According to r2SCAN meta-GGA, WMoO6 in Imma (+1% uniaxial strain along [010]) has a σ_uniaxial (tensile > 0) of 4.624 GPa.